DFT results

gaseous Si(OSiH3)3(OCH(CH3)2)
functional: ωB97X-D3(BJ)
molecular dipole moment: 1.75 D

gaseous Ta(NtBu)F, name: (tert-butylimido)fluorotantalum
functional: ωB97M-V without VV10//ωB97X-D3(BJ)
remark: spin-contaminated
molecular dipole moment: 1.09 D

neutral Br atom interacting with a neutral Cs atom in vacuum, sign convention: + for a positive Cs end, state: lowest found
functional: scalar-relativistic r²SCAN
μ(R = 0.7 Å): -0.41 D
μ(R = 0.8 Å): 0.22 D
μ(R = 0.9 Å): 0.76 D
μ(R = 1 Å): 0.89 D
μ(R = 1.1 Å): 0.74 D
μ(R = 1.2 Å): 0.62 D

gaseous SiMe2(NH2)2
functional: PBE0-D3(BJ)
μ: 0.11 D
highest occupied molecular orbital eigenvalue, ε_HOMO: -6.94 eV
calculated energy difference between the LUMO and the HOMO: 6.63 eV
ZPE: 331.4 kJ mol⁻¹
absolute entropy at 298 K (standard state): 369 J/(mol K)
strongest infrared absorption peak, harmonic wavenumber: 932 cm⁻¹

neutral Ta atom interacting with a neutral W atom in vacuum, sign convention: + for a positive W end, state: lowest found
functional: scalar-relativistic r²SCAN
μ(R = 1 Å): -0.97 D
μ(R = 1.1 Å): -1.04 D
μ(R = 1.2 Å): -1.02 D
μ(R = 1.3 Å): -0.92 D
μ(R = 1.4 Å): -0.80 D
μ(R = 1.5 Å): -0.71 D

gaseous CH3CHCH2
functional: PBE0-D3(BJ)
permanent dipole moment: 0.43 D
orbital energy of the HOMO, ε_HOMO: -7.38 eV
calculated ε_LUMO − ε_HOMO: 7.32 eV
zero-point energy: 209.3 kJ mol⁻¹
standard molar entropy S°_m(298 K): 264 J/(mol K)

gaseous OsCl4, name: osmium tetrachloride
functional: ωB97M-V without VV10//ωB97X-D3(BJ)
remark: a ground state's spin is unsure
molecular dipole moment: 0.00 D

gaseous InMe2(dmp), name: (3-dimethylaminopropyl)dimethylindium (DADI)
functional: ωB97M-V without VV10//ωB97X-D3(BJ)
molecular dipole moment: 3.39 D